Compound; Symmetry; System; Functional; Remark; Result
AuGe; P63/mmc, #194; -; GGA-PBEsol; -; "D_calc 11.61 g/cm^3; average nearest-neighbor distance 2.698 Å; lattice parameter a 4.010 Å; ⟨d_NN⟩ (Ge site, 6-fold coordination) 2.698 Å"
NbIr2Cu; I4/mmm, #139; -; HSE; doubtful: it includes the strain energy of another functional's geometry; ΔH_f -0.48 eV per atom
chalcopyrite MgSiAs2; I-42d, #122; (110) in-plane biaxial strain of -1%; GGA-PBEsol; without LO-TO splitting; highest-frequency Γ mode without LO–TO splitting 396 1/cm
Ba4SiGeS4Se4; Pm; -0.75% uniaxial strain along [010]; r²SCAN; -; "lattice parameter a 6.994 Å; b lattice parameter 6.828 Å; c 9.060 Å; D_calc 4.431 g/cm^3; average nearest-neighbor distance 2.503 Å; shortest center-to-vertex distance in the Ba coordination polyhedron 3.185 Å"
Ta2Ru3VN6; P-6m2, #187; with the lattice vectors of Ta2Nb3VN6; LAK; -; theoretical band gap 0.00 eV
BFCl2; Cmcm, #63; at 6 gigapascals; HSE06+D3; without LO-TO splitting; highest-frequency Γ mode without LO–TO splitting 1275 1/cm
In3AlGa2P6; C2/m; -; PET-OMAD-S (machine-learned potential); -; "G_VRH 46.61 GPa; Hill-averaged Young's modulus 117.9 GPa; highest zone-center phonon frequency of the computed cell 320.1 1/cm; Poisson's ratio ν_H in the Hill approximation 0.265; speed of sound (longitudinal, polycrystalline) 5.253 km/s; polycrystalline transverse sound velocity 2.971 km/s"
PtGeTe; P213; -; r²SCAN; -; atomic volume 20.8 A^3/atom